{"formula": "Cl6Cs2Sn(10-10) surface", "sg": "P-3m1", "case": "18.7 Å film", "xc": "r2SCAN", "ionization energy [eV]": 6.56}
{"formula": "ISi2Te2", "sg": "P-1", "case": "two-dimensional (2D) nanosheet, 1 layer", "xc": "LDA", "ionization energy [eV]": 5.10}
{"formula": "BiNY2(100) surface", "sg": "P4/nmm", "case": "4.5 Å film", "xc": "HSEsol", "ionization energy [eV]": 3.89}
{"formula": "Rb2PdO2", "sg": "Immm", "case": "(010) surface, 9.2 Å film", "xc": "r2SCAN+D3(BJ)-ATM", "ionization energy [eV]": 3.00}
{"formula": "CdSe(001) surface", "sg": "P42/mnm", "case": "6.5 Å film", "xc": "HSEsol", "ionization energy [eV]": 6.10, "experimental value": "CdSe (phase not stated): ionisation energy = 6.62 eV (photothreshold)"}
{"formula": "MoTe2", "case": "two-dimensional (2D) nanosheet", "xc": "HSE12+SOC", "ionization energy [eV]": 5.17}
{"formula": "HfS6Zr2", "sg": "R-3", "case": "two-dimensional (2D) nanosheet, 2 layers", "xc": "LDA", "ionization energy [eV]": 6.57}
{"formula": "PtS2Se2Sn", "sg": "Cm", "case": "two-dimensional (2D) nanosheet, 4 layers", "xc": "rVV10", "remark": "doubtful", "ionization energy [eV]": 4.89}
{"formula": "Bi2Ge2Se5", "sg": "P-3m1", "case": "two-dimensional (2D) nanosheet, 2 layers", "xc": "LDA", "ionization energy [eV]": 5.55}
{"formula": "CdHg4ZnS6", "sg": "Cm", "case": "(010) surface, 12.2 Å film", "xc": "PBEsol", "ionization energy [eV]": 5.74}
{"formula": "K2PdS2(010) surface", "sg": "Cmc21", "case": "22.9 Å film", "xc": "LDA", "ionization energy [eV]": 3.39}
{"formula": "H4N2Sr(001) surface", "sg": "I41/amd", "case": "8.2 Å film", "xc": "PBEsol+D3(BJ)", "ionization energy [eV]": 3.97}
{"formula": "HfTe2Cl2", "sg": "C2/m", "case": "(001) surface, 12.9 Å film", "xc": "MS-PBEl", "ionization energy [eV]": 5.09}
{"formula": "Au4Si", "case": "(110) film, about 8 Å thick, with Cu for the outermost Au", "xc": "optB88-vdW", "ionization energy [eV]": 5.16}
{"formula": "Ca2O3Zn(001) surface", "sg": "Immm", "case": "14.5 Å film", "xc": "PBEsol", "ionization energy [eV]": 2.96}
{"formula": "Br6CoMg2", "sg": "P-31m", "case": "two-dimensional (2D) nanosheet, 1 layer", "xc": "BEEF-vdW", "ionization energy [eV]": 6.67}